- ScNb3N3 (Pm-3m, No. 221), spin-orbit: if heavy: anisotropic Eliashberg theory in r2SCAN superconducting temperature by anisotropic Eliashberg theory in r2SCAN, with any correction for spin-orbit coupling 2.2 K
- CrRhMoO6 (P4_2nm, No. 102): r2SCAN+U density 6.08 g/cm³, energy above competing phases 23 meV/atom
- double perovskite Ca2CoTeO6: r2SCAN+U volume 11.8 Å³ per atom
- CsAuAl2Te4 (C2/c, No. 15), temperature: 300: DFT-r2SCAN share of the heat-carrying phonons' scattering that is by four-phonon collisions at 300 K by the Boltzmann equation in r2SCAN 14.7 %, free path beyond which half of the heat is carried at 300 K by the Boltzmann equation in r2SCAN 1.4 nm
- CsSrBi (P4/nmm, No. 129): DFT-r2SCAN bulk modulus 15 GPa
- RbNb3Se3 (P2_1/m, No. 11), (1 0 0) surface: DFT-r2SCAN surface energy 0.20 J/m²
- Ba3LaLu2ScO9 (R3, No. 146), temperature: 300: DFT-HSE06 lattice thermal conductivity along c at 300 K by the Boltzmann equation in HSE06 1.86 W/(m K)
- alpha-MoO3: rev-vdW-DF2 density 4.64 g/cm³, energy above competing phases 26 meV/atom; vs measured: density 4.7 g/cm³ (298 K)
- NaGaSb4 (F222): DFT-r2SCAN electronic permittivity by r2SCAN 14.62
- ZnGeN2 (I-42d, No. 122), carriers: electrons: PBEsol, with the gap widened to HSE06's electronic permittivity with the gap widened to HSE06's 5.3, static permittivity with the gap widened to HSE06's 10.0
- beta-HfMo2O8 (C2/c, No. 15), (1 1 0) surface: DFT-r2SCAN surface energy 0.56 J/m²
- BaSr7Ac8Ga8Ti8O48 (F-43m, No. 216), NM calculation: PBE0 volume 12.1 Å³ per atom
- MgTi(PO4)2 (C2/m, No. 12): DFT-r2SCAN bulk modulus 89 GPa
- vacancy-ordered double perovskite K2TiCl6 (Fm-3m, No. 225): r2SCAN+U+rVV10 magnetic moment 0.00 μB per atom
- LiNiSi (Pnma, No. 62), (0 1 1) surface, NM calculation: DFT-r2SCAN work function 2.64 eV
- BeSc2Se4 (Pnma): DFT-r2SCAN formation energy -1.64 eV per atom
- La2Cu2O5 (P4_2/m, No. 84): r2SCAN+U magnetic moment 0.00 μB per atom
- TaWNi2B2 (P21/m): DFT-r2SCAN shear modulus 183 GPa, Young's modulus 460 GPa
- RuP4 (P2_1/c, No. 14), (1 2 1) surface: DFT-r2SCAN work function 5.09 eV
- Zr2ReCN (P4/nmm, No. 129): DFT-PBEsol density 10.29 g/cm³, energy above competing phases -16 meV/atom, states at Fermi level 0.22 per eV per atom
- BaPt2B2 (I4/mmm, No. 139), (1 0 2) surface: DFT (LDA) work function 4.10 eV
- ZnSn2Cl6 (C2/c, No. 15): DFT-r2SCAN density 3.36 g/cm³, cohesive energy 2.97 eV/atom
- ZnIn2GeN4 (I-4, No. 82), (1 0 3) surface: r2SCAN+rVV10 (remark: may be polar) surface energy 2.35 J/m²
- MgTi2ZnAl4 (Pmmm): DFT-r2SCAN shear modulus 80 GPa
- MgMnGe3O8 (P6_3mc, No. 186): r2SCAN+U shear modulus 68 GPa, Young's modulus 179 GPa
- Mg6As3P (Ia-3, No. 206): DFT-HSE06 calculated band gap 2.00 eV
- Se2S (C2): DFT-HSE06 calculated band gap 2.05 eV
- Y5ScN6 (C2/m, No. 12): derived from AMSET without the carriers' screening of phonons (r2SCAN's bands fitted to HSE06's, with spin-orbit coupling), and from the phonons' Boltzmann equation (r2SCAN) peak figure of merit with holes at 900 K for the lattice scaled from 300 K 0.52
- CaNiF5 (C2/c): r2SCAN+U formation energy -2.89 eV per atom
- Sc2AsSe (R-3m, No. 166), spin-orbit: if heavy: DFT-r2SCAN resistivity at 300 K of a square wire 8 nm wide in r2SCAN, with any correction for spin-orbit coupling 36.3 μΩ cm
- Na2CaSiS4 (P2_12_12, No. 18): DFT-HSE06 formation energy -1.40 eV per atom
- Li4ZnP2 (R3m, No. 160): r2SCAN+rVV10 share of the positive part of the expansion at 300 K that modes with a negative Grüneisen parameter cancel, by r2SCAN 0.00 %, product of Young's modulus and the square of r2SCAN's mean linear expansion at 300 K with dispersion forces 74.8 J/(m³ K²)